Computed values

r²SCAN+rVV10 predicts that a-Si₀.₆₁Y₀.₃₉O₀.₆N₀.₈ (remark: a learned potential made the glass) has a mean Born charge (N) of -2.53 e, a mean Born charge (O) of -2.18 e, a mean Born charge (Si) of 3.16 e and a mean Born charge (Y) of 3.66 e. r²SCAN+rVV10 gives a-Si₀.₇₃Ba₀.₂₁Y₀.₀₆O₀.₅₄N₀.₈₁ (remark: a learned potential made the glass) a mean Born charge (Ba) of 2.71 e, a mean Born charge (N) of -2.36 e, a mean Born charge (O) of -2.02 e, a mean Born charge (Si) of 3.06 e and a mean Born charge (Y) of 3.53 e. r²SCAN+rVV10 gives a-GeO₂-TeO₂ (molar ratio 10:90) (remark: a learned potential made the glass) a mean Born charge (Ge) of 4.17 e, a mean Born charge (O) of -2.19 e and a mean Born charge (Te) of 4.40 e. r²SCAN+rVV10 gives a-ZnO–GeO₂–WO₃ (65 mol% ZnO, 25 mol% GeO₂, 10 mol% WO₃) (remark: a learned potential made the glass) a mean Born charge (Ge) of 3.34 e, a mean Born charge (O) of -1.91 e, a mean Born charge (W) of 5.04 e and a mean Born charge (Zn) of 2.19 e. r²SCAN+rVV10 predicts that amorphous Ta31Ti31Si17Te21 oxide (remark: a learned potential made the glass) has a mean Born charge (O) of -2.32 e, a mean Born charge (Si) of 3.95 e, a mean Born charge (Ta) of 6.14 e, a mean Born charge (Te) of 4.30 e and a mean Born charge (Ti) of 4.86 e. r²SCAN+rVV10 gives amorphous Zn51Sn49 oxide (remark: a learned potential made the glass) a mean Born charge (O) of -2.07 e, a mean Born charge (Sn) of 4.00 e and a mean Born charge (Zn) of 2.19 e. r²SCAN+rVV10 gives a-Ge₂₃Te₂₉Se₄₈ (at.%) (remark: a learned potential made the glass) a mean Born charge (Ge) of 2.48 e, a mean Born charge (Se) of -1.36 e and a mean Born charge (Te) of 0.28 e. r²SCAN+rVV10 predicts that a-Y₂O₃–ZrO₂–SiO₂–HfO₂ (49.3 mol% Y₂O₃, 26.9 mol% ZrO₂, 13.4 mol% SiO₂, 10.4 mol% HfO₂) (remark: a learned potential made the glass) has a mean Born charge (Hf) of 4.69 e, a mean Born charge (O) of -2.38 e, a mean Born charge (Si) of 3.26 e, a mean Born charge (Y) of 3.75 e and a mean Born charge (Zr) of 4.80 e. r²SCAN+rVV10 predicts that amorphous Al95Hf5 oxide (remark: a learned potential made the glass) has a mean Born charge (Al) of 2.79 e, a mean Born charge (Hf) of 4.38 e and a mean Born charge (O) of -1.88 e. r²SCAN+rVV10 gives a-La₂O₃–Al₂O₃–ZrO₂ (44.3 mol% La₂O₃, 29.6 mol% Al₂O₃, 26.1 mol% ZrO₂) (remark: a learned potential made the glass) a mean Born charge (Al) of 2.72 e, a mean Born charge (La) of 4.08 e, a mean Born charge (O) of -2.37 e and a mean Born charge (Zr) of 4.79 e. r²SCAN+rVV10 predicts that a-Si₀.₅₇B₀.₃₁Al₀.₁₂O₁.₄₁N₀.₂₅ (remark: a learned potential made the glass) has a mean Born charge (Al) of 2.69 e, a mean Born charge (B) of 2.11 e, a mean Born charge (N) of -1.89 e, a mean Born charge (O) of -1.66 e and a mean Born charge (Si) of 3.23 e. r²SCAN+rVV10 predicts that a-Ta₂O₅–TiO₂–La₂O₃ (48.4 mol% Ta₂O₅, 41.3 mol% TiO₂, 10.3 mol% La₂O₃) (remark: a learned potential made the glass) has a mean Born charge (La) of 4.53 e, a mean Born charge (O) of -2.49 e, a mean Born charge (Ta) of 6.06 e and a mean Born charge (Ti) of 4.93 e.